First-principles data

With transition-state theory on rev-vdW-DF2//r2SCAN+rVV10, we obtain for bis(cyclopentadienyl)ruthenium adsorbed on a full inhibitor layer of 3-hexyne (bound by hexyne → C6H9* + ½ H2; 2.7 per nm²), less one molecule per cell, on bare Cu(111) (1.48 nm² cell) (remark: not checked against measurements; with estimated vibrations) an Arrhenius activation energy of molecular desorption at 250 °C of 0.62 eV, a log10(k_des/s⁻¹) for molecular desorption at 150 °C of 8.8, a log10(k_des/s⁻¹) for molecular desorption at 250 °C of 10.3 and a log10(k_des/s⁻¹) for molecular desorption at 350 °C of 11.2.
Calculations on RuO4 adsorbed on bare molybdenum(110) (1.12 nm² cell) with transition-state theory on optB88-vdW//r2SCAN+rVV10 (remark: not checked against measurements) yield an Arrhenius activation energy of molecular desorption at 250 °C of 8.12 eV, a log10(k_des/s⁻¹) for molecular desorption at 150 °C of -79.2, a log10(k_des/s⁻¹) for molecular desorption at 250 °C of -60.7, a log10(k_des/s⁻¹) for molecular desorption at 350 °C of -48.2 and a log10(k_des/s⁻¹) for molecular desorption at 450 °C of -39.1.
With transition-state theory on r2SCAN+rVV10, we obtain for MoO2Cl2 adsorbed on a full inhibitor layer of butanal (bound by butanal → C4H7O* + ½ H2; 4.0 per nm²) on bare tungsten(110) (1.48 nm² cell) (remark: not checked against measurements; with estimated vibrations) an Arrhenius activation energy of molecular desorption at 400 °C of 1.49 eV, a log10 A (s⁻¹), molecular desorption, 400 °C of 18.0, a log10(k_des/s⁻¹) for molecular desorption at 250 °C of 3.6, a log10(k_des/s⁻¹) for molecular desorption at 400 °C of 6.8 and a log10(k_des/s⁻¹) for molecular desorption at 550 °C of 8.8.
Calculations on MoCl5 adsorbed on a full inhibitor layer of butylphosphonic acid (bound by BuPO3H2 + OH* → PC4H10O3* + H2O; 3.4 per nm²) on non-crystalline SiO2 with 4.1 surface OH groups per square nanometer (1.45 nm² cell) with transition-state theory on r2SCAN+rVV10 (remark: not checked against measurements; one patch of a glass that a learned potential made; the slab has a lower form; with estimated vibrations) yield an Arrhenius activation energy of molecular desorption at 400 °C of 0.55 eV, a log10 A (s⁻¹), molecular desorption, 400 °C of 16.5, a log10(k_des/s⁻¹) for molecular desorption at 250 °C of 11.3, a log10(k_des/s⁻¹) for molecular desorption at 400 °C of 12.5 and a log10(k_des/s⁻¹) for molecular desorption at 550 °C of 13.2.
Calculations on Mo(CO)6 adsorbed on a full inhibitor layer of butylphosphonic acid (bound by BuPO3H2 + OH* → PC4H10O3* + H2O; 5.4 per nm²) on non-crystalline Al2O3 with 7.2 surface OH groups per square nanometer (1.11 nm² cell) with transition-state theory on ωB97M-V//r2SCAN+rVV10 (remark: not checked against measurements; one patch of a glass that a learned potential made; the reference layer relaxed to a lower form; the slab has a lower form; with estimated vibrations) yield an Arrhenius activation energy of molecular desorption at 250 °C of 0.40 eV, a log10(k_des/s⁻¹) for molecular desorption at 150 °C of 11.6 and a log10(k_des/s⁻¹) for molecular desorption at 250 °C of 12.5.
With transition-state theory on rev-vdW-DF2//r2SCAN+rVV10, we obtain for RuO4 adsorbed on a full inhibitor layer of acetylacetone (enol) (bound by Hacac + NH2* → C5H7O2* + NH3; 3.4 per nm²) on amorphous Si3N4 with 4.3×10¹⁴ cm⁻² NH2 and 4.3×10¹⁴ cm⁻² NH (1.16 nm² cell) (remark: not checked against measurements; one patch of a glass that a learned potential made; the slab has a lower form; with estimated vibrations) an Arrhenius activation energy of molecular desorption at 250 °C of 0.29 eV, a log10(k_des/s⁻¹) for molecular desorption at 150 °C of 11.9, a log10(k_des/s⁻¹) for molecular desorption at 250 °C of 12.6 and a log10(k_des/s⁻¹) for molecular desorption at 350 °C of 13.1.
With transition-state theory on HSE06-D3(BJ)//r2SCAN+rVV10, we obtain for bis(ethylcyclopentadienyl)ruthenium adsorbed on non-crystalline InGaZnO4 with 6.9 surface OH groups per square nanometer (1.16 nm² cell) (remark: not checked against measurements; crowded by its periodic images; one patch of a glass that a learned potential made; the slab has a lower form) an Arrhenius activation energy of molecular desorption at 250 °C of 1.27 eV, a log10(k_des/s⁻¹) for molecular desorption at 150 °C of 2.8, a log10(k_des/s⁻¹) for molecular desorption at 250 °C of 5.7, a log10(k_des/s⁻¹) for molecular desorption at 350 °C of 7.6 and a log10(k_des/s⁻¹) for molecular desorption at 450 °C of 9.0.
Calculations on bis(cyclopentadienyl)ruthenium adsorbed on a full inhibitor layer of (dimethylamino)trimethylsilane (bound by SiMe3(NMe2) → SiC5H14N* + ½ H2; 1.9 per nm²), less one molecule per cell, on bare Ru(0001) (1.57 nm² cell) with transition-state theory on r2SCAN+rVV10 (remark: not checked against measurements; with estimated vibrations) yield an Arrhenius activation energy of molecular desorption at 250 °C of 1.13 eV, a log10 A (s⁻¹), molecular desorption, 250 °C of 17.3, a log10(k_des/s⁻¹) for molecular desorption at 150 °C of 3.9, a log10(k_des/s⁻¹) for molecular desorption at 250 °C of 6.5 and a log10(k_des/s⁻¹) for molecular desorption at 350 °C of 8.2.